Computed values

crystal, space group, case, theory, remark, result, measured
cubic LuNi4In, F-43m, -, DFT (r2SCAN), -, density 10.51 g/cm³; cohesive energy 4.61 eV/atom; states at Fermi level 0.77 per eV per atom, -
tetragonal MgBe4S5, I-4, compare: mixture, RPBE against the same mixture, -, energy in RPBE above the mixture of its competing phases 37 meV per atom, -
cubic Ti4C3N, Pm-3m, -, DFT (r2SCAN), -, shear modulus 210 GPa; Young's modulus 503 GPa, -
Re3Co, P63/mmc, -, DFT (r2SCAN), -, net moment 0.17 μB per atom, -
rhombohedral RbNaNi2F6, R32, -, r2SCAN+rVV10, -, energy of formation -2.59 eV per atom, -
monoclinic RbMnO2, C2/m, -, r2SCAN+rVV10, -, energy of formation -1.92 eV per atom, -
ilmenite NaBiO3, -, -, r2SCAN+rVV10, -, density 6.62 g/cm³; energy above competing phases -10 meV/atom; cohesive energy 3.75 eV/atom, density 6.5 g/cm³ (given as relative density)
tetragonal Li2GeSi, I-4, -, DFT (r2SCAN), -, density 2.92 g/cm³; energy above competing phases 38 meV/atom; cohesive energy 3.17 eV/atom; states at Fermi level 0.03 per eV per atom, -
orthorhombic YNiGaGe2, Cmmm, -, DFT (r2SCAN), -, shear modulus 56 GPa; Young's modulus 142 GPa, -
hexagonal Mn3Cu3GeAs2, P-62m, -, DFT (PBE), -, density 7.34 g/cm³; energy above competing phases 126 meV/atom; cohesive energy 3.56 eV/atom; states at Fermi level 0.35 per eV per atom, -
monoclinic Pm4Lu2O9, Cm, -, DFT (r2SCAN), 4f levels left out, theoretical least direct gap 4.37 eV, -
orthorhombic BaVS3, -, -, HSE06+D3, -, density 4.40 g/cm³, "BaVS3 (hexagonal, P63/mmc): density 4.28 g/cm³ (X-ray diffraction)"
monoclinic MnO2, C2/m, -, r2SCAN+U, -, net moment 0.43 μB per atom, -
tetragonal BeMn2N2, I4/mmm, -, DFT (r2SCAN), -, volume 13.8 Å³ per atom, -
orthorhombic SrSnO3, Pnma, -, r2SCANh, -, energy of formation -2.48 eV per atom, -
orthorhombic Na3Ca(SO4)2F, Fmm2, -, DFT (PBEsol), -, net moment 0.00 μB per atom, -
monoclinic KBiO2, C2/c, -, DD-r2SCANH with spin-orbit coupling, -, theoretical band gap 3.61 eV, -
cubic Sr2Pt, Fm-3m, -, DFT (r2SCAN), -, density 6.19 g/cm³; energy above competing phases -2 meV/atom; cohesive energy 3.80 eV/atom; states at Fermi level 0.10 per eV per atom, -
monoclinic Li3MgNbO5, C2/c, -, r2SCAN+U, -, volume 9.1 Å³ per atom, -
orthorhombic Y2B7C, Pmc21, -, DFT (r2SCAN), -, shear modulus 154 GPa; Young's modulus 366 GPa, -
hexagonal CsNb3S6, P-62m, -, DFT (r2SCAN), -, density 3.82 g/cm³; cohesive energy 5.19 eV/atom; states at Fermi level 0.53 per eV per atom, -
orthorhombic WO3, Pnma, -, DFT (PBE), -, net moment 0.00 μB per atom, -
orthorhombic Cs3Cu2O4, Cmcm, -, r2SCAN+rVV10, -, largest atomic moment 0.58 μB; magnetisation 0.00 T; lead of parallel spins over the best other order -2 meV per magnetic atom, -
orthorhombic GdYCu4, Imm2, -, DFT (r2SCAN), -, energy of formation -0.22 eV per atom, -